With PBE+D3(BJ), we obtain for a neutral tungsten vacancy in tungsten diselenide (WSe2) in P63/mmc ((0001)-oriented, in-plane biaxial strain of -1.2%, supercell size 24 atoms) (remark: doubtful: the moment doesn't fit the electron count, so bands are partly filled on this k-mesh) a cell spin magnetic moment of 0.745 μB and a largest single-site spin moment (m_max) of 0.057 μB.

With DFT-r2SCAN, we obtain for a neutral oxygen vacancy (site 3 of 3) in ZrTi3O8 in C222 (simulation box of 36 atoms) (remark: doubtful) a cell spin magnetic moment of 1.929 μB.

Calculations on germanium on the silicon site (site 1 of 2) in IrPtSi2 in Pmn21 (site fraction 1/16) with DFT-PBE yield a unit-cell edge length a of 3.581 Å, a unit cell dimension b of 5.484 Å, a c of 6.098 Å, a mean distance between the dopant and its 8 nearest neighbours of 2.638 Å and a relative change in volume per atom of 0.606 %.

With SevenNet-0 (machine-learned potential), we obtain for Na3I2Cl in C2/c a shear modulus (VRH average) of 8.42 GPa, an isotropic Young's modulus in the Voigt–Reuss–Hill (VRH) scheme of 21.59 GPa, a highest zone-center phonon frequency of the computed cell of 164.2 cm-1, a mixing energy relative to NaCl and NaI in the Fm-3m structure of 26.04 meV per atom, an isotropic Poisson ratio (VRH) of 0.281 and a vL (polycrystal) of 2.932 km/s.

Calculations on the (110) surface of Na2BrCl in P4/mmm (8.7 Å film) with DFT-PBEsol yield an avg. NN distance rNN of 2.831 Å, a film thickness t from the outermost nuclear positions of 6.068 Å and a shortest interatomic distance of 2.737 Å.

With HSE06@PBE, we obtain for Pb7S6Se in C2/m a computed maximum gap around the Fermi energy of 0.872 eV and a computed E_gap (HOMO-LUMO) of 0.872 eV.

With DFT-PBE, we obtain for a neutral As vacancy (site 1 of 2) in Mg6As2BiSb in C2 (30-atom cell, from the pure elements) an E_f of 3.01 eV.

Calculations on a sheet of HfTiS2Se2 in Pm (1 layer) with RPBE yield an ionization energy of 5.34 eV.